DFT results

Within an index that was given by hand, half-Heusler NbIrGe (gap: HSE06, wavelength: 365, period: 100, width: 30, height: 150) (remark: with an index that was given by hand) is found to have a wire-grid transmittance at 365 nm of 58 %, a film's refractive index n at 365 nm of 4.03 and a film's extinction coefficient k at 365 nm of 2.47.
Within Meep, on r²SCAN, orthorhombic W$_5$Mo$_4$Re$_3$C$_{12}$ (Amm2, no. 38) is found to have a wire-grid transmittance at 365 nm of 58 %.
Within Meep, on r²SCAN with the gap of HSE06, orthorhombic Sc$_3$Hf$_6$Ir$_6$PdPt$_2$Bi$_3$Sb$_6$ (Imm2, no. 44) is found to have a wire-grid transmittance at 365 nm of 58 %.
Within Meep, on r²SCAN+rVV10 with the gap of HSE06, rhombohedral Li$_4$In$_7$AlGe$_4$Sb$_4$ (R3m, no. 160) (gap: HSE06, wavelength: 365, period: 100, width: 30, height: 200) is found to have a wire-grid transmittance at 365 nm of 49 %.
orthorhombic Fe$_2$RuTe$_3$Se$_3$ (Pmn2$_1$, no. 31) was studied in Meep, on r²SCAN+rVV10 with the gap of HSE06, where its wire-grid transmittance at 365 nm equals 58 %.
Within an index that was given by hand, tetragonal W$_2$CuAl$_5$ (P-4m2, no. 115) (gap: HSE06, wavelength: 365, period: 100, width: 30, height: 150) (remark: with an index that was given by hand) is found to have a wire-grid transmittance at 365 nm of 58 %, a film's refractive index n at 365 nm of 4.00 and a film's extinction coefficient k at 365 nm of 2.50.